Simulation summary

With LAK on r2SCAN geometries, we obtain for an O atom (bonded to 1 In and 2 Ga at 1.81 to 2.07 Å) in amorphous InGaZnO4 of low density (4.75 g/cm³) (defect-free, quenched sample 4) (remark: such values missed their lab check; a learned potential made the glass) a C_Q(¹⁷O) of 5.53 MHz.